Simulation summary

Ca2Cu15Ga2 (R-3m) was studied in DFT-r2SCAN, where its V/N equals 14 Å3/atom. Within DFT-r2SCAN, Sr2ZrIrO6 (Fm-3m) (remark: metallic, and in good metals electrons carry most of the heat) is found to have a K/μ of 2.20, a longitudinal elastic wave velocity (vl) of 6.52 km/s, a transverse sound velocity of 3.47 km/s, a vm of 3.87 km/s, a Debye characteristic temperature of 489 K and a κL,min of 1.3 W/(m K).